{"compound": "unmodified HfO2(001) in the monoclinic phase", "system": "ordered monolayer of the thiol C18H38S (R-SH → RS* + H*, R = octadecyl, H* on a surface anion), 2.53 molecules per nm², 2 per cell", "method": "rev-vdW-DF2", "remark": "includes a rearrangement of the surface", "number of gauche bonds in the tails [per cell]": 0, "mean number of bonds to the surface [per molecule]": 1, "mean bond length from the molecule's S to the surface's Hf [Å]": 2.49}
{"compound": "glassy Ga2O3", "system": "O atom (neighbours Ga at 1.95 Å (which has 3 O), Ga at 1.97 Å (5 O), Ga at 2.00 Å (4 O), Ga at 2.10 Å (5 O); 2.22 Å from the defect) at an O vacancy (charge 0; the missing O was bonded to 3 Ga; nearest metals Ga at 1.6 Å, Ga at 1.6 Å, Ga at 1.9 Å, Ga at 3.4 Å and Ga at 3.5 Å)", "method": "LAK on r2SCAN geometries", "remark": "such values missed their lab check; a learned potential made the glass", "quadrupole coupling C_Q of ¹⁷O [MHz]": -3.27, "field-gradient asymmetry η": 0.38}
{"compound": "bare amorphous InGaZnO4", "system": "surface Zn atom (bonded to 3 O, and to O of the adsorbate; 1.6 Å below the adsorbate-free surface's top heavy atom) beside adsorbed atomic O, coverage 0.86 per nm²", "method": "r2SCAN+rVV10", "remark": "one small patch, and a learned potential made the glass; a bond of the surface opens", "shortest bond length Zn-O [Å]": 1.87, "longest bond length Zn-O [Å]": 2.27, "bond length Zn-O (to the adsorbate) [Å]": 2.13}
{"compound": "NbAs", "space_group": "I4_1md", "system": "free-standing (001) slab, 0.59 nm thick,, 4 atomic layers, unlike faces with the top one Nb-terminated, 300 K, current along the less conductive in-plane <100> axis", "method": "r2SCAN meta-GGA", "remark": "not checked against measurements; magnetic here, unlike the bulk, perhaps spuriously", "ballistic conductance per width [G₀/nm]": 2.31, "ballistic conductance per cross-sectional area [×10¹⁵ S/m²]": 0.303, "ratio to the bulk's ballistic conductance per area": 6.01, "ratio to the bulk's conductivity (at the same constant relaxation time)": 3.91, "share of the ballistic conductance in the majority spin channel [%]": 51}